Calculated properties

Q: What does PBEsol give for the Pd_Pt defect (6-fold site) in monoclinic La3Pt4Ga4 [C2/m] (sublattice concentration 1/12)?
A: The electronic DOS in a window of about ±0.4 eV centered on the Fermi energy is 0.495 states/eV per atom.

Task: estimate the SevenNet-0 (machine-learned potential) result for Hf3CoNi2Al3 [P-62m].
Answer: Hill-averaged shear modulus G_H 14.45 GPa, modulus of elasticity (Hill average) 41.78 GPa, elastic stiffness c11 156.8 GPa, elastic stiffness c12 128.7 GPa, elastic stiffness c13 127.4 GPa and elastic stiffness c33 124.4 GPa

Q: What does r2SCAN give for tetragonal HfZrCu2Sn4 [P4mm]?
A: The electronic DOS in a window of about ±0.4 eV centered on the Fermi energy is 0.396 states/eV per atom.

Q: What does optB88-vdW give for the (100) surface of CaTl2I4 [C2/m] (6.5 Å film)?
A: The ionization potential is 5.9 eV.

Q: What does PET-OMat-S (machine-learned potential) give for hexagonal Ta2Mn3Si(10-10) surface [P6_3/mmc] (d_slab = 8.3 Å)?
A: The surface energy per unit area is 2.8 J/m2.

Q: What does HSE06 give for orthorhombic TlTaSe3(010) surface [Pnma] (d_slab = 7.2 Å)?
A: The ionization potential is 6.1 eV.

Q: What does PET-OMat-S (machine-learned potential) give for the Si_In defect (site 2 of 2) in monoclinic In2GaAl3P6 [Pm] (sublattice concentration 1/4)?
A: The ΔE_sub is 0.5 eV.

Q: What does r2SCAN give for monoclinic La2PSe [C2/c]?
A: The atomic volume is 28 Å3/atom.

Task: estimate the LDA result for orthorhombic In2Ga3PAs4 [Imm2] (remark: doubtful: it includes the strain energy of another functional's geometry).
Answer: formation energy from the elements -0.3 eV atom⁻¹

Q: What does HSE06 give for the Nb_Ti defect (next to 2 As and 10 Ti) in tetragonal Ti3As [I-4] (sublattice concentration 1/24) (remark: doubtful: it includes the strain energy of another functional's geometry)?
A: The ΔE_sub is 0.0 eV.

Task: estimate the HSE06 result for orthorhombic GaAlAsSb(100) surface [Pmm2] (d_slab = 10.5 Å).
Answer: E_vac − E_CBM 4.1 eV

Q: What does BEEF-vdW give for tetragonal LaYSbO2 [I4mm]?
A: The electronic DOS in a window of about ±0.4 eV centered on the Fermi energy is 0.167 states/eV per atom.